Q: What does MACE-MPA-0 (machine-learned potential) give for Cu₂ZnO₄ (I4₁/a, tetragonal)?
A: The volume is 10 Å³ per atom.

Q: What does r2SCAN+D3(BJ) give for BaCaCdSb₂ (Cmc2₁, orthorhombic) (remark: doubtful: it includes the strain energy of another functional's geometry)?
A: The enthalpy of formation is -1.1 eV/atom.

Task: estimate the r2SCAN+SOC result for WPd₃Cu₂ (P4/mmm, tetragonal).
Answer: N(E) within ~0.2 eV of EF 0.532 states/eV per atom

Q: What does DFT (PBEsol) give for Ti2MnPt2CuIn2 (P-4m2) (on the lattice of Ti2MnPt2CuAl2)?
A: The bulk elastic modulus is 283 GPa.

Q: What does DFT (PBEsol) give for Fe2Mn (P-3m1)?
A: The lowest Γ-point phonon frequency excluding acoustic modes (imaginary reported as negative) is 203.3 cm⁻¹.

Task: estimate the hybrid DFT (HSE06) result for KMnVF₆ (P312, trigonal) (-3% biaxial strain in the (0001) plane).
Answer: magnetic moment 0.8 μB per atom

Task: estimate the DFT (PBEsol) result for AgSe (I4/m, tetragonal) (-1.2% uniaxial strain along [001]).
Answer: volume 24 Å³ per atom

Q: What does MACE-MPA-0 (machine-learned potential) give for Fe₆GaGe₂ (P-62m, hexagonal) (remark: without LO-TO splitting)?
A: The highest optical phonon frequency at Γ is 264 cm⁻¹.

Q: What does rev-vdW-DF2 give for InGaCl₆ (C2, monoclinic)?
A: The bulk elastic modulus is 19 GPa.

Q: What does DFT (r2SCAN) give for MnFe₈Ni₃ (Pmmm, orthorhombic)?
A: The magnetic moment is 2.4 μB per atom.

Q: What does hybrid DFT (HSE06) give for UWN4 (P4/mmm) (+0.5% biaxial strain in the (001) plane)?
A: The calculated band gap Eg is 0.0 eV.

Q: What does MACE-MPA-0 (machine-learned potential) give for CoNi₈CuSn₂ (P3m1, trigonal) (remark: without LO-TO splitting)?
A: The highest optical phonon frequency at Γ is 235 cm⁻¹.